Calculated properties

| formula | symmetry | case | theory | HSE06+SOC band gap of the bands used [eV] |
|---|---|---|---|---|
| ZnBe4S5 | #82 | temperature: 300, bands: hse06, carriers: holes, doping: 19 | r²SCAN's bands fitted to HSE06's (with spin-orbit coupling) | 4.15 |